Calculated properties

Task: estimate the DD-PBE0 on HSE06 geometries result for a Zr atom occupying an Al lattice site (Zr$_{Al}$) in α-Al$_2$O$_3$ [R$\bar{3}$c, rhombohedral] (charge 0, spin 1/2, about C1 symmetry, nucleus: Al with 6 O at 1.84 to 1.97 Å, 3.57 Å from the atom with the most spin) (remark: the isotropic part lacks core polarization).
Answer: ²⁷Al isotropic hyperfine coupling constant 4.32 MHz and ²⁷Al dipolar hyperfine coupling b (A$_∥$ = a$_{iso}$ + 2b) 0.57 MHz

Q: What does r2SCAN on HSE06 geometries give for antisite N on the Al sublattice (N$_{Al}$) in AlN (charge -2, spin 1, about Cs symmetry, nucleus: Al with 4 N at 1.88 to 1.89 Å, 4.47 Å from the atom with the most spin, mean of 2 alike) (remark: the isotropic part lacks core polarization)?
A: The ²⁷Al isotropic hyperfine coupling constant is 2.82 MHz and the ²⁷Al dipolar hyperfine coupling b (A$_∥$ = a$_{iso}$ + 2b) is 0.39 MHz.